At the LDA (VWN) level, fcc cobalt metal shows a calculated band gap of 0.00 eV. Measurements on it find a band gap of 0 eV (A1, metallic, no gap).